Computed values

compound	symmetry	system	functional	remark	result
N5Sc4Y	C2/m	-	PBEsol	-	calculated band gap 0.00 eV
Cs2F6GaLi	P-3m1	neutral native lithium interstitial (Li_i), 30-atom simulation cell, with respect to the elemental phases	SevenNet-l3i5+D3(BJ) (machine-learned potential)	-	formation energy -0.84 eV
rokühnite (Cl2FeH4O2)	-	(110)-oriented surface, d_slab = 5.8 Å	SevenNet-l3i5 (machine-learned potential)	-	surface energy 0.13 J/m²
WMoS2Se2	P-6m2	Cr substituting for Mo, 1 in 4	PBE+D3(BJ)	doubtful	substitution energy 0.93 eV
S2SeTi2	P-3m1	nanosheet, 1L nanosheet	PBEsol	-	calculated band gap 0.00 eV
Mg4O8SiSn	F-43m	-	PBE	-	mean electron effective mass 0.31 electron masses
PbSiGe2	R3m	Ga substituting for Pb, 25% Ga	PBEsol	-	density of states within about 0.4 eV of the Fermi level 0.179 states/eV per atom
ordered GaP0.2Sb0.8	R3m	-	LDA	-	density of states within about 0.4 eV of the Fermi level 0.052 states/eV per atom